Computed values

| Formula | Space group | System | Theory | Remark | Result |
|---|---|---|---|---|---|
| Ir2Ni | P-3m1 | +2% uniaxial strain along [11-20], other dimensions held | r²SCAN | - | density of states within about 0.2 eV of the Fermi level 1.097 states/eV per atom; mean Fermi velocity 4.400 10⁵ m/s; spin polarisation near the Fermi level -22.27 %; largest spin moment on one atom 0.595 μB; energy relative to the unstrained cell 9.308 meV/atom; uniaxial stress, positive in tension 10.83 GPa |
| 1T-PtS2 | P-3m1 | +3.38% shear strain between [1-100] and [0001] | vdW-DF3-opt2 | doubtful: it relaxed to a cell whose proportions differ from the given one's by over 8% | lowest optical phonon at the zone centre (negative if imaginary) 287.5 cm⁻¹ |
| CaZnSn | P63mc | at 0.5 GPa | MS2 | - | density of states within about 0.2 eV of the Fermi level 0.123 states/eV per atom |
| TaV2Mo5 | I4/mmm | - | HSE06 | - | lowest optical phonon at the zone centre (negative if imaginary) 144.3 cm⁻¹ |
| tetragonal TaPd | P4/mmm | - | LDA | - | density of states within about 0.2 eV of the Fermi level 0.715 states/eV per atom; mean Fermi velocity 5.358 10⁵ m/s |
| monoclinic CsLiTeBr4Cl2 | C2 | - | PET-OMAD-S (machine-learned potential) | - | bulk modulus 12 GPa |
| CaAg3Ga2 | Cmmm | +2% biaxial strain in the (001) plane | MACE-MPA-0 (machine-learned potential) | - | energy relative to the unstrained cell 4.586 meV/atom; mean in-plane stress, positive in tension 1.731 GPa |
| orthorhombic Mg2GaGe | Amm2 | - | r²SCAN | - | formation energy -0.19 eV/atom |